Calculated properties

r2SCAN meta-GGA predicts that CuCdF₅ (space group P1̄, No. 2) has an energy above the convex hull of 18 meV per atom, a cohesive energy of 3.34 eV per atom and a ρ of 4.90 g/cm³.